O at the Σ9 (114)[1-10] symmetric tilt grain boundary in fcc Cu (at interstitial sites, 3.69 atoms nm⁻² of solute) was studied in PBEsol + Landauer transport (remark: the same calculation in r2SCAN missed its lab check on pure metals' clean boundaries; a lower structure may exist; may not be converged), where its ΔRA relative to the clean boundary equals 0.3 fΩ m², its resistance-area product equals 0.417 fΩ m², its mean electron reflectance equals 32.1 % and its area-normalized Landauer conductance equals 0.7702 ×10¹⁵ S/m².
Within PBEsol + Landauer transport, the Σ11 (113) symmetric tilt grain boundary about the [1-10] axis in fluorite CoSi2, with Ni substituting for Si (solute concentration per unit boundary area: 1.07 nm⁻²) (remark: the same calculation in r2SCAN missed its lab check on pure metals' clean boundaries; may not be converged) is found to have a ΔRA relative to the clean boundary of -0.28 fΩ m², a resistance-area product of 1.59 fΩ m², a mean electron reflectance of 56.4 % and an area-normalized Landauer conductance of 0.3537 ×10¹⁵ S/m².
Within LAK + Landauer transport, the (101)[010] symmetric tilt boundary of a θ-CuAl2 bicrystal with hydrogen in interstitial boundary sites (solute concentration per unit boundary area: 1.08 nm⁻²) (remark: the same calculation in r2SCAN missed its lab check on pure metals' clean boundaries; a lower structure of the clean boundary exists) is found to have a ΔRA relative to the clean boundary of 0.060 fΩ m², a resistance-area product of 0.738 fΩ m², a mean electron reflectance of 41.4 % and an area-normalized Landauer conductance of 0.5611 ×10¹⁵ S/m².
Within r2SCAN + Landauer transport, Cl substituting for Si at the (112)[1-10] symmetric tilt grain boundary in C11b MoSi2 (2.44 solute atoms per nm²) (remark: this method missed its lab check on pure metals' clean boundaries; may not be converged; sensitive to the cell, as the crystal has few channels) is found to have a ΔRA relative to the clean boundary of 0.4 fΩ m², a resistance-area product of 15.2 fΩ m², a mean electron reflectance of 66.4 % and an area-normalized Landauer conductance of 0.04364 ×10¹⁵ S/m².
Within LAK + Landauer transport, P substituted for Si at the (113) twin boundary in TiSi2 (C54 structure) (2.79 solute atoms per square nanometre, a-axis shortest, c-axis longest) (remark: the same calculation in r2SCAN missed its lab check on pure metals' clean boundaries; may not be converged) is found to have a ΔRA relative to the clean boundary of 0.28 fΩ m², a resistance-area product of 1.94 fΩ m², a mean electron reflectance of 53.9 % and an area-normalized Landauer conductance of 0.2783 ×10¹⁵ S/m².
N solute at the Σ5 (310)[001] STGB in bcc Mo (at interstitial sites, 1.27 atoms nm⁻² of solute) was studied in LAK + Landauer transport (remark: the same calculation in r2SCAN missed its lab check on pure metals' clean boundaries), where its ΔRA relative to the clean boundary equals 0.14 fΩ m², its resistance-area product equals 0.843 fΩ m², its mean electron reflectance equals 49.9 % and its area-normalized Landauer conductance equals 0.5922 ×10¹⁵ S/m².
silicon replacing aluminum at a Σ5 (310)[001] symmetrical tilt boundary in CsCl-structured RuAl (solute concentration per unit boundary area: 1.18 nm⁻²) was studied in PBEsol + Landauer transport (remark: the same calculation in r2SCAN missed its lab check on pure metals' clean boundaries; may not be converged), where its ΔRA relative to the clean boundary equals 0.070 fΩ m², its resistance-area product equals 2.32 fΩ m², its mean electron reflectance equals 75.3 % and its area-normalized Landauer conductance equals 0.3248 ×10¹⁵ S/m².
Within PBEsol + spin-orbit coupling + Landauer transport, W solute at the Ir Σ5(310)[001] STGB (fcc) (occupying Ir lattice sites, 1.07 solutes per nm²) (remark: the same calculation in r2SCAN missed its lab check on pure metals' clean boundaries; may not be converged) is found to have a ΔRA relative to the clean boundary of 0.040 fΩ m², a resistance-area product of 0.865 fΩ m², a mean electron reflectance of 62.8 % and an area-normalized Landauer conductance of 0.7259 ×10¹⁵ S/m².